* KHS (space group R3m, rhombohedral): PET-OMAD-S (machine-learned potential) cell volume per atom 22 Å3/atom
* GaAlTe₃ (space group R3c, rhombohedral): LDA (remark: without LO-TO splitting) top zone-centre optical mode 264 cm⁻¹
* Pb₃MgSnS₅ (space group R3m, rhombohedral): PBEsol heat of formation -0.7 eV atom⁻¹
* CsGaC₂S₆ (space group R-3, rhombohedral): TASK reciprocal of the direction-averaged inverse hole effective mass 1.511 m0
* Ir₂CuPt (space group Fm-3m, cubic): PBEsol cell volume per atom 14 Å3/atom
* MgRhZn (space group I4mm, tetragonal): r2SCAN ρ0λ within the basal plane 16.06 10⁻¹⁶ Ω m², ρ × λ parallel to the c axis 10.99 10⁻¹⁶ Ω m²
* Heusler ScCo₂Sn, pressurized to 20 GPa: OFR2 net magnetization 0.3 Bohr magnetons per atom; vs experiment: ScCo2Sn (Fm-3m) at ambient pressure: saturation moment per atom 0.255 μB (at 4.2 or 5 K)
* Ti₂NAs (space group R3m, rhombohedral): MACE-MPA-0 (machine-learned potential) compression modulus 201 GPa
* wurtz-kesterite Cu₂ZnSiS₄, ε_biax = +0.75% in the (001) plane: r2SCAN+D4 calculated energy band gap 2.2 eV; vs experiment: unstrained Cu2ZnSiS4 (orthorhombic, wurtzite-derived, Pmn21): band gap 2.94 eV
* ZnCdSn₃O₈ (space group Cm, monoclinic): r2SCAN highest Gamma-point phonon wavenumber of the calculated cell 671.4 cm⁻¹
* SrPbSn₂O₆ (space group R3, rhombohedral), under uniaxial strain of -1.6% in the [0001] direction: PBEsol E(ε) − E(0) 0.890 meV per atom, σ_uniaxial (tensile > 0) -1.194 GPa
* NbRuIr (space group P63/mmc): LDA calculated energy band gap 0.0 eV